{"formula": "monoclinic AgCuO₂", "sg": "No. 14", "case": "(1 1 0) slab", "xc": "r²SCAN", "work function Φ [eV]": 5.34}